First-principles data

Q: What does ωB97X-D3(BJ) give for gaseous SnOCl2⁺ (doublet, cation of: dichlorooxotin)?
A: The harmonic wavenumber (mode 1 of 6 in ascending order) is 100 cm-1, the harmonic wavenumber (mode 2 of 6 in ascending order) is 124 cm-1, the harmonic wavenumber (mode 3 of 6 in ascending order) is 126 cm-1, the harmonic wavenumber (mode 4 of 6 in ascending order) is 431 cm-1, the harmonic wavenumber (mode 5 of 6 in ascending order) is 488 cm-1 and the harmonic wavenumber (mode 6 of 6 in ascending order) is 688 cm-1.

Task: estimate the vdW-DF2 result for HI on the bare iridium (111) surface (undissociated, 0.98 molecules/nm²) (remark: the same calculation in r2SCAN+rVV10 missed its lab check; at best metastable, as a reacted form is lower in r2SCAN+rVV10).
Answer: adsorption energy (negative if bound) -0.33 eV

Q: What does PBE0-D3(BJ)/SMD//B3LYP-D4 give for Si-O bond breaking by HF(aq) in SiO₂ modeled as a Si(OSiH₃)₂Cl-OSiH₃ cluster (associative pathway, 3 additional explicit waters, etchant concentration 1 mol/L) (remark: this method missed its lab check)?
A: The Gibbs energy of the reactant complex relative to the separated reactants (25 °C) is 33.0 kJ/mol, the Gibbs energy of the first transition state relative to the separated reactants (Si-F forms and 2 H transfers, 25 °C) is 59.7 kJ/mol, the Gibbs energy of the first intermediate relative to the separated reactants (adduct, 25 °C) is 37.2 kJ/mol, the Gibbs energy of the second transition state relative to the separated reactants (H transfer, 25 °C) is 47.5 kJ/mol, the Gibbs energy of the third transition state relative to the separated reactants (Si-O breaks, 25 °C) is 58.6 kJ/mol and the Gibbs energy of the product complex relative to the separated reactants (25 °C) is 40.8 kJ/mol.

Q: What does r²SCAN give for a missing Si atom next to a missing Si atom in zinc-blende SiGe (ordered compound, not a random alloy, M_tot(q = +1) = 1 μB, M_tot(q = 0) = 0 μB) (remark: the same atoms are lower as another defect; it has rearranged away from the named sites; the spin is unsure; may be a broken-symmetry spin state; one charge would lose its carrier to a band; such barriers missed their lab check, and real ones can be far lower)?
A: The Marcus capture barrier (hole capture at charge 0) is 0.05 eV.